Crystal, Symmetry, System, Method, Remark, Electron affinity (EA) [eV]
SrCuAs, P6_3/mmc, "(0001) surface, a half layer of Sr termination above CuAs, from the bulk band edges", DFT (r2SCAN), "The ionisation energy lies outside the usual range, so it may be wrong", 1.6
Co2Sn3Te3, R-3, "(01-12) surface, 2 Sn termination above 2 Te, from the bulk band edges", DFT (r2SCAN), -, 4.0
marcasite-type iron diselenide, -, "(1 0 0) surface, Se termination above Fe, from the bulk band edges", DFT (r2SCAN), -, 4.7
CsTiBr3, C2/m, "(2 0 -1) surface, a half layer of Br termination above Ti, from the bulk band edges", r²SCAN+U+rVV10, -, 3.5
Sr2RhRuO6, R-3, "(10-14) surface, a half layer of O termination above a half layer of O and Sr2RhRuO2, from the bulk band edges", hybrid DFT (HSE06), -, 4.9
M'-thulium tantalate, -, "(0 0 1) surface, a half layer of O termination above O, from the bulk band edges", hybrid DFT (HSE06), 4f levels left out, 3.1
chalcopyrite silver gallium sulfide, -, "(1 0 1) surface, Ag termination above S, from the bulk band edges", hybrid DFT (HSE06), -, 3.9
copper molybdate-III, -, "(0 0 1) surface, O termination above O and Mo, from the bulk band edges", DFT (r2SCAN), -, 7.1
neodymium perchlorate, P6_3/m, "(10-11) surface, O (out of 4 O) termination above O (out of ClO), O (out of ClO), Cl (out of ClO), O, Cl (out of ClO), 3 O (out of 4 O) and O, from the bulk band edges", hybrid DFT (HSE06), 4f levels left out, 3.2
Cu2InAlSeS3, P1, "(1 0 0) surface, S termination above In, from the bulk band edges", hybrid DFT (HSE06), -, 4.2
Ba3Hf2TiO9, P-3m1, "(01-11) surface, Hf2TiO6 termination above Ba3O3, from the bulk band edges", hybrid DFT (HSE06), -, 2.6
KNaTeO3·3H2O, P31c, "(10-10) surface, 2 O termination above H, from the bulk band edges", hybrid DFT (HSE06), -, 0.4
TiTa3O6, R-3, "(11-20) surface, O termination above O (out of TaO2), TaO (out of TaO2) and TaO, from the bulk band edges", r²SCAN+U, -, 4.4
MgTe2O5, Pbcn, "(1 1 0) surface, O termination above Mg, from the bulk band edges", hybrid DFT (HSE06), -, 3.2
CoC2O4·2H2O, C2/c, "(2 0 -1) surface, 2 H termination above O, from the bulk band edges", r²SCAN+U+rVV10, -, 2.6
SrFeP2O7, P2_1/c, "(0 0 1) surface, O termination above Sr, from the bulk band edges", hybrid DFT (HSE06), -, 1.5